Calculated properties

At the r²SCAN level, Ag5Sn (C2/m, #12) shows a density of states N(E) averaged over approximately EF ± 0.2 eV of 0.235 states/eV per atom. According to BEEF-vdW, V2MoAu (P4/nmm, #129) has a density of states N(E) averaged over approximately EF ± 0.2 eV of 0.839 states/eV per atom. According to GGA-PBEsol, FeCoPt (I4mm, #107) has a density of states N(E) averaged over approximately EF ± 0.2 eV of 1.125 states/eV per atom, a Fermi-surface average of vF of 2.967 10⁵ m/s, a spin polarization around the Fermi energy of -55.67 % and a maximum local spin moment of 2.766 μB. According to GGA-PBEsol, the (010) surface of Mn2TiS4 (C2/m) (8.2 Å film) has a density of states N(E) averaged over approximately EF ± 0.2 eV of 0.603 states/eV per atom, a spin polarization around the Fermi energy of -2.04 % and a maximum local spin moment of 3.126 μB. At the HSE level, the FeRh2In (110) surface (Fm-3m, #225) (6.5 Å slab) shows a density of states N(E) averaged over approximately EF ± 0.2 eV of 0.361 states/eV per atom, a spin polarization around the Fermi energy of -29.31 % and a maximum local spin moment of 3.724 μB. According to HSE, the TiTa4W5 (101) surface (P4/mmm, #123) (9.4 Å slab) has a density of states N(E) averaged over approximately EF ± 0.2 eV of 0.609 states/eV per atom. At the r2SCAN+rVV10 level, MgScCu2 (P63/mmc, #194) shows a density of states N(E) averaged over approximately EF ± 0.2 eV of 0.668 states/eV per atom. At the r²SCAN level, the (100) surface of Ba3Al2GeSi (Imm2) (10.7 Å film) shows a density of states N(E) averaged over approximately EF ± 0.2 eV of 0.910 states/eV per atom. According to GGA-PBEsol, a (100) film of Ti2PtNi2 (about 10 Å thick (on the ordered crystal's own axes)) has a density of states N(E) averaged over approximately EF ± 0.2 eV of 0.728 states/eV per atom. At the GGA-PBEsol level, the (110) surface of ScAu2Zn (Fm-3m) (6.9 Å film) shows a density of states N(E) averaged over approximately EF ± 0.2 eV of 0.468 states/eV per atom. At the DFT-LDA level, the Hf4FeSi (101) surface (P4/mcc, #124) (4.1 Å slab) shows a density of states N(E) averaged over approximately EF ± 0.2 eV of 1.148 states/eV per atom. At the r²SCAN level, the IrIn2O6 (100) surface (Pnnm, #58) (10.0 Å slab) shows a density of states N(E) averaged over approximately EF ± 0.2 eV of 0.586 states/eV per atom.